First-principles data

When Se replacing Al in Al50N50 glass (at.%) is calculated with HSE06 (remark: this method failed its lab check in oxides; a learned potential made the glass; the carrier often lies away from the defect), the standard deviation of the (+3/+1) trap level above EV among sites is 0.15 eV.

When monoclinic Cu2 Ni1 Sr8 (space group C2/m) is calculated with r2SCAN+rVV10, the unsigned quadrupole coupling constant (QCC) of Cu is 12.2 MHz and the position of the highest-frequency peak in the copper NQR spectrum is 6.93 MHz.

We ran r2SCAN + SOC on tetragonal Ac2 Ba1 Mn1 S5 (space group I4/mcm) and found that its orbital moment of Mn for c-axis magnetisation is 0.006 μB and its mL(Mn) with spins along the a direction is 0.008 μB.

We ran r²SCAN on the 193Ir Mössbauer spectrum of Sc8RuIr2 (space group C2/m) and found that its Mössbauer quadrupole splitting of iridium is -3.91 mm/s, its Ir-site Vzz is -22.9 ×10²¹ V/m² and its EFG asymmetry parameter η at the Ir site is 0.83.

When Co2C (space group Pnnm) is calculated with r2SCAN + SOC, the orbital moment of Co for c-axis magnetisation is 0.030 μB.

When monoclinic Co4 Ni2 Pd3 (space group C2/m) is calculated with r2SCAN + SOC, the Ni orbital moment for magnetization along [−0.47 0 1] is 0.055 μB.

We ran r2SCAN+rVV10 on monoclinic Ba8 N2 Pt1 (space group C2/m) and found that its slope of ln(magnetic moment) vs. ln(volume) is -0.76.

We ran r2SCAN + SOC on monoclinic Li4 Mn1 O6 Pt1 (space group C2) and found that its Mn orbital moment for magnetization along [0.60 0 1] is -0.014 μB.

We ran HSE06 + SOC on Ca5Ga2Sb6 (space group Pbam) and found that its Seebeck coefficient Sc of the undoped material at 900 K is -3 uV/K.

We ran r2SCAN + SOC on orthorhombic Cr1 Ga2 Rh3 (space group Cmmm) and found that its orbital moment of Cr for c-axis magnetisation is 0.017 μB and its μ_orb of Cr (spins ∥ b) is 0.012 μB.

We ran r2SCAN with HSE06 band edges on P replacing Si in trigonal dimagnesium silicate (space group P-3m1) (at the defect's most favorable μ limit) and found that its formation energy (charge +1, Fermi level at VBM) is -3.41 eV and its formation energy (charge -1, Fermi level at VBM) is 7.91 eV.

We ran r2SCAN+rVV10 on orthorhombic mercury(II) iodide nitrate (space group Pnma) and found that its Hg-site Vzz is -35.3 ×10²¹ V/m², its EFG asymmetry parameter η at the Hg site is 0.50, its unsigned quadrupole coupling constant (QCC) of Hg is 330 MHz, its position of the highest-frequency peak in the mercury NQR spectrum is 172 MHz, its N-site Vzz is 0.22 ×10²¹ V/m² and its EFG asymmetry parameter η at the N site is 0.27.